DFT results

formula & case & method & remark & result \\
\hline
Si(100)-(2×1), with one OH and one H on each dimer, and every OH on the same side of the row & recoil ejection of SiH from the surface, kick along the outward normal to the group SiH as a whole, which has 3 Si-Si bonds to the surface and whose Si lies 2.04 Å below the highest atom, 1.18 nm² cell at 0 K & r2SCAN molecular dynamics & this method missed its lab check on differences between elements' cohesive energies; a weaker kick sends it skimming sideways, and might free it in the end & minimum recoil kinetic energy needed to escape the surface 9.38 eV; threshold recoil energy divided by the unrelaxed removal energy 1.34 \\
rearranged form of bare monoclinic HfO2(001), then modified (O replaced by 2 F: 8.5 per nm²) & recoil ejection of HfF5 from the surface, kick along the outward normal to the group HfF5 as a whole with ligands that it shared with its neighbours, which has 1 Hf-O, 1 Hf-F and 5 F-Hf bonds to the surface and whose Hf lies 1.57 Å below the highest atom, 1.06 nm² cell at 0 K & r2SCAN molecular dynamics & not checked against measurements; may be off, as the trajectory didn't conserve energy well; a weaker kick sends it skimming sideways, and might free it in the end; the threshold for a recoil of one of its atoms alone could be quite different & minimum recoil energy for the Hf to leave as HfF₄ 9.29 eV \\